{"formula": "ordered Hf0.5Zr0.25Ti0.25Si2", "sg": "C222", "case": "neutral zirconium-on-hafnium antisite, 24-atom simulation cell", "xc": "PBEsol", "density of electronic states g(E) within roughly 0.4 eV on either side of the Fermi level [states/eV per atom]": 0.345}
{"formula": "HfZr2W3N6", "sg": "P3", "xc": "PET-MAD-S 1.6 (machine-learned potential)", "incompressibility [GPa]": 284}